Task: estimate the DFT (LDA) result for orthorhombic K2 Pt1 Se2 in #71.
Answer: volume 25.2 Å³ per atom

Q: What does Stillinger-Weber (force field) give for CdZn3Se2Te2 in P3m1?
A: The elastic constant C44 is 26.45 GPa, the Poisson's ratio (Hill average) is 0.312, the longitudinal speed of sound in a polycrystal is 4.284 km/s, the transverse speed of sound in a polycrystal is 2.237 km/s and the elastic Debye temperature is 249.4 K.

Q: What does DFT-PBEsol give for SrGaSi in Pmna (2 + 2 superlattice)?
A: The energy of formation is -0.44 eV per atom.

Q: What does DFT-PBEsol give for trigonal N2 W1 Zr1 in #164 (1 + 1 superlattice)?
A: The volume is 10.9 Å³ per atom.

Q: What does PBE+D3(BJ) give for a 2D sheet of ordered In0.5Ga0.5S0.5Se0.5 (two layers, turned 180°, Se over In) (remark: doubtful)?
A: The ionization potential is 6.21 eV.

Q: What does DFT (r2SCAN) give for a 2D sheet of tin diselenide (SnSe2)?
A: The ionization potential is 6.29 eV.

Task: estimate the DFT (LDA) result for a 2D sheet of Mo1 S1 Se1 (two layers, parallel, S over a hollow).
Answer: binding energy of the two layers 0.311 J/m²

Q: What does DFT-PBEsol give for rhombohedral Cd1 Se2 Sn1 in #166?
A: The density is 6.620 g/cm³, the mean distance to the nearest neighbour is 2.871 Å, the lattice constant a is 4.126 Å, the lattice constant c is 19.85 Å and the mean distance from Se to its 6 nearest neighbours is 2.902 Å.

Q: What does LDA (VWN) give for a 2D sheet of tantalum disulfide (TaS2) (two layers, parallel, S over S)?
A: The density of states within about 0.2 eV of the Fermi level is 0.500 states/eV per atom.

Q: What does DFT-PBEsol give for monoclinic As2 Co1 Mn1 P2 in #10 (1 + 1 superlattice)?
A: The net moment is 0.14 μB per atom.

Task: estimate the PW91 result for orthorhombic B4 Co1 Fe2 Ni1 in #25 (1 + 1 superlattice).
Answer: largest spin moment on one atom 0.766 μB

Task: estimate the r2SCAN+D3(BJ)-ATM result for tetragonal Nb1 W1 in #129 (4 + 4 superlattice).
Answer: volume 16.7 Å³ per atom